Computed values

Crystal & System & Functional & Remark & Result \\
\hline
amorphous SiO2 film surface with an areal OH density of 4.1/nm² & (cyclopentadienyl)tris(dimethylamido)hafnium adsorbed on a full inhibitor layer of butylphosphonic acid (bound by BuPO3H2 + OH* → PC4H10O3* + H2O; 3.4 per nm²), surface cell area 1.45 nm² & r2SCAN+rVV10 & one patch of a glass that a learned potential made; the slab has a lower form & shortest H–O distance between the molecule and an inhibitor (H in the molecule, O in the inhibitor) 2.38 angstrom; Hf height of the precursor above the pristine layer's top heavy atom 0.5 angstrom; Bader charge of the adsorbate 0.01 e \\
amorphous Si3N4 with 4.3 NH2 and 4.3 NH per nm² & tricarbonyl(trimethylenemethane)ruthenium adsorbed on a full inhibitor layer of acetic acid (bound by AcOH + NH2* → C2H3O2* + NH3; 4.3 per nm²), 1.16 nm² cell & r2SCAN+rVV10 & one patch of a glass that a learned potential made; the slab has a lower form & shortest H–O distance between the molecule and an inhibitor (H in the molecule, O in the inhibitor) 2.38 angstrom; Ru height of the precursor above the pristine layer's top heavy atom 1.6 angstrom; Bader charge of the adsorbate 0.00 e \\
bare Ru(0001) & tetrakis(dimethylamido)titanium adsorbed on a full inhibitor layer of acetylacetone (enol) (bound by Hacac → C5H7O2* + ½ H2; 2.5 per nm²), 1.57 nm² cell & r2SCAN+rVV10 & - & shortest H–O distance between the molecule and an inhibitor (H in the molecule, O in the inhibitor) 2.41 angstrom; Ti height of the precursor above the pristine layer's top heavy atom 0.4 angstrom; Bader charge of the adsorbate 0.01 e \\